## PtCu3Zn4 (space group #51), gallium incorporated on the zinc sublattice (site 2 of 2), 1/16 substitution
r²SCAN results
density of states within about 0.4 eV of the Fermi level: 0.281 states/eV per atom

## Ca2MgAsSb(100) (space group #36), 4.4 Å slab
r²SCAN results
electron affinity: 2.80 eV

## Au5Cu4Al (space group #123), palladium incorporated on the gold sublattice (next to 2 Au and 8 Cu), 1/20 substitution
r²SCAN results
density of states within about 0.4 eV of the Fermi level: 0.281 states/eV per atom

## In4Ga2Te3Se3 (space group #156), neutral selenium-site vacancy (site 3 of 3), relative to the pure elements, supercell of 36 atoms
r²SCAN+rVV10 results
formation energy: 2.84 eV